Simulation summary

Task: estimate the DFT-PBEsol result for tetragonal ordered Hf₀.₅Zr₀.₂₅Ti₀.₂₅O₂ (No. 111) (remark: doubtful: the cell and its end members may not have kept one structure).
Answer: energy of mixing from HfZrO4 and HfTiO4 in the Pban structure -8.054 meV/atom